## BaO2 (space group Cmcm), -2.4% uniaxial strain along [010]
GAM results
theoretical bandgap: 2.2 eV